DFT results

Calculations on Pd2In [C2/m] with r²SCAN yield a N(E) within ~0.4 eV of EF of 0.308 states/eV per atom.
With r²SCAN, we obtain for Zn substituting for Co (next to 4 Co and 4 Ir) in IrCo2Ga [F-43m] (1 in 16) a N(E) within ~0.4 eV of EF of 0.538 states/eV per atom, a spin polarization ratio near the Fermi energy of -45.67 %, a total magnetization of the cell of 26.78 Bohr magnetons and a maximum spin magnetic moment on a single atom of 2.018 Bohr magnetons.
Calculations on ordered TiCoCuGa0.5In0.5 [#115] with SOGGA yield a N(E) within ~0.4 eV of EF of 0.791 states/eV per atom.
Calculations on a rhodium-on-titanium substitution (Rh_Ti) in Ti3Sn [#221] (1 of 24 replaced) with HSE yield a N(E) within ~0.4 eV of EF of 0.890 states/eV per atom.
Calculations on a neutral vacant germanium site (Va_Ge) in Y2NiGe3 [#191] (24-site supercell) with GGA-PBEsol yield a N(E) within ~0.4 eV of EF of 0.478 states/eV per atom.
With vdW-DF, we obtain for Rb2PdAgF6 [#139] a N(E) within ~0.4 eV of EF of 0.297 states/eV per atom.
With HSE, we obtain for Y2Hf2N3 [#12] a N(E) within ~0.4 eV of EF of 0.273 states/eV per atom.
With r²SCAN, we obtain for W substituting for Pt in PtCu3 [Pm-3m] (1 in 8) (remark: doubtful: the average over energy may be far from the value at the Fermi level itself, and can even change the other way) a N(E) within ~0.4 eV of EF of 0.469 states/eV per atom.
Calculations on a neutral vacant tantalum site (Va_Ta) in TaPd5Zn4 [#123] (40-site supercell) with r²SCAN yield a N(E) within ~0.4 eV of EF of 0.324 states/eV per atom.
With HSE, we obtain for a neutral vacant calcium site (Va_Ca) in Ca2Pt7CuP3 [#119] (26-site supercell) a N(E) within ~0.4 eV of EF of 0.353 states/eV per atom.
With optB88-vdW, we obtain for a neutral vacant rhodium site (Va_Rh) in Hf2RhAu3 [#99] (24-site supercell) a N(E) within ~0.4 eV of EF of 0.419 states/eV per atom.
Calculations on Nb3Cr [#225] with r²SCAN yield a N(E) within ~0.4 eV of EF of 1.182 states/eV per atom.
Calculations on Hf3NbMn8 [#156] with GGA-PBEsol yield a N(E) within ~0.4 eV of EF of 1.303 states/eV per atom, a spin polarization ratio near the Fermi energy of 8.73 % and a maximum spin magnetic moment on a single atom of 0.710 Bohr magnetons.
With r2SCAN+rVV10, we obtain for a lead-on-molybdenum substitution (Pb_Mo) in MoNi7 [#225] (1 of 4 replaced) a N(E) within ~0.4 eV of EF of 1.073 states/eV per atom, a spin polarization ratio near the Fermi energy of -40.90 %, a total magnetization of the cell of 9.359 Bohr magnetons and a maximum spin magnetic moment on a single atom of 0.973 Bohr magnetons.
With rev-vdW-DF2, we obtain for ordered Zr2Si0.5Ge0.5AsTe2 [#121] a N(E) within ~0.4 eV of EF of 0.353 states/eV per atom.
Calculations on Pd8Zn2Sb [#12] with r2SCAN+SOC yield a N(E) within ~0.4 eV of EF of 0.424 states/eV per atom.
Calculations on C11b Ti2Pd with HSE12s yield a N(E) within ~0.4 eV of EF of 0.540 states/eV per atom.
With OFR2, we obtain for Sr2OsRhO6 [R-3] a N(E) within ~0.4 eV of EF of 0.290 states/eV per atom, a spin polarization ratio near the Fermi energy of 28.22 % and a maximum spin magnetic moment on a single atom of 1.696 Bohr magnetons.
Calculations on a tin-on-aluminum substitution (Sn_Al) (site 1 of 3) in Cu4ZnAl3 [#51] (1 of 12 replaced) with r²SCAN yield a N(E) within ~0.4 eV of EF of 0.205 states/eV per atom.
Calculations on AgCuAl6 [#225] with HSE (remark: doubtful) yield a N(E) within ~0.4 eV of EF of 0.344 states/eV per atom.
Calculations on Hf2PdH2 [I4/mmm] with r2SCAN+D3(BJ)+SOC yield a N(E) within ~0.4 eV of EF of 0.578 states/eV per atom.
With HISS, we obtain for a neutral vacant indium site (Va_In) (site 3 of 3) in In5S7 [#12] (36-site supercell) a N(E) within ~0.4 eV of EF of 0.000 states/eV per atom.
Calculations on a rhodium-on-cobalt substitution (Rh_Co) in LaCo2 [#227] (doped with 25% rhodium) with WC yield a N(E) within ~0.4 eV of EF of 1.140 states/eV per atom, a spin polarization ratio near the Fermi energy of -42.51 %, a total magnetization of the cell of 1.9 Bohr magnetons and a maximum spin magnetic moment on a single atom of 0.747 Bohr magnetons.
Calculations on a palladium-on-hafnium substitution (Pd_Hf) in B1 HfC (doped with 6.25% palladium) with HSEsol yield a N(E) within ~0.4 eV of EF of 0.094 states/eV per atom.
With r²SCAN, we obtain for an indium-on-aluminum substitution (In_Al) (next to 4 N) in Al5N4As [#8] (1 of 15 replaced) a N(E) within ~0.4 eV of EF of 0.089 states/eV per atom.
Calculations on a neutral calcium antisite on the barium site (Ca_Ba) in BaCaCuAl [#160] (28-site supercell) with GGA-PBEsol yield a N(E) within ~0.4 eV of EF of 0.907 states/eV per atom.
With r²SCAN, we obtain for a gold-on-ruthenium substitution (Au_Ru) in NbRuNiAl [#216] (1 of 8 replaced) a N(E) within ~0.4 eV of EF of 0.839 states/eV per atom.
With r²SCAN, we obtain for a neutral vacant bismuth site (Va_Bi) in Ca2SnBi4 [#139] (28-site supercell) a N(E) within ~0.4 eV of EF of 0.451 states/eV per atom.
With HSE, we obtain for an aluminum-on-germanium substitution (Al_Ge) (next to 4 Ge and 4 Zr) in ZrAuGe2 [#129] (1 of 16 replaced) a N(E) within ~0.4 eV of EF of 0.369 states/eV per atom.
Calculations on the neutral indium self-interstitial (In_i) in Cr4InGeC2 [#187] (32-site supercell) with GGA-PBEsol yield a N(E) within ~0.4 eV of EF of 0.840 states/eV per atom, a spin polarization ratio near the Fermi energy of -0.06 %, a total magnetization of the cell of 0.641 Bohr magnetons and a maximum spin magnetic moment on a single atom of 0.350 Bohr magnetons.
With r2SCAN+SOC, we obtain for Y3Pd12In [#123] a N(E) within ~0.4 eV of EF of 0.559 states/eV per atom.
Calculations on In substituting for Pd (site 1 of 4) in VPd9Al2 [P4/mmm] (1 in 36) with r²SCAN yield a N(E) within ~0.4 eV of EF of 0.612 states/eV per atom, a spin polarization ratio near the Fermi energy of 21.97 %, a total magnetization of the cell of 5.036 Bohr magnetons and a maximum spin magnetic moment on a single atom of 1.603 Bohr magnetons.